formula & space group & theory & remark & result \\
\hline
LaO4Rb2Y & No. 10 & TASK & doubtful & conduction-band effective mass 0.67 m0 \\
S3SeSnZn2 & No. 8 & PET-OMat-S (machine-learned potential) & - & shear sound speed (polycrystalline) 2.298 km s⁻¹; Debye temperature derived from elastic moduli 262.2 K \\